Simulation summary

crystal  space group  method  remark  result
ZrSnSe4  No. 36  rVV10  -  hole conductivity effective mass (directional harmonic mean) 0.457 m_0; isotropic shear modulus μ (Hill approximation) 14.56 GPa; Hill Young's modulus EH 36.96 GPa; Hill-averaged Poisson ratio 0.269
Mo2SSe2Te  No. 12  r2SCAN+D3(BJ)  -  hole conductivity effective mass (directional harmonic mean) 1.122 m_0
Ba2SrIn3Sn3H3  R3  r2SCAN  -  hole conductivity effective mass (directional harmonic mean) 0.083 m_0; ΔH_mix relative to BaInSnH (P3m1) and SrInSnH (P3m1) 0.300 meV atom⁻¹
Ba2SrMg3O6  No. 5  PBEsol  doubtful  hole conductivity effective mass (directional harmonic mean) 3.190 m_0
Cd3ZnS3Se  Cm  HLE16  -  hole conductivity effective mass (directional harmonic mean) 0.676 m_0
ordered WSe1.5Te0.5  No. 10  rVV10  -  hole conductivity effective mass (directional harmonic mean) 1.022 m_0; isotropic shear modulus μ (Hill approximation) 31.46 GPa; Hill Young's modulus EH 77.35 GPa; Hill-averaged Poisson ratio 0.230
InSbGeTe4  No. 160  r2SCAN+rVV10  doubtful: the gap is so narrow that the bands may be inverted  hole conductivity effective mass (directional harmonic mean) 0.272 m_0
K2Cu2Si3C  No. 107  MS2  -  hole conductivity effective mass (directional harmonic mean) 0.724 m_0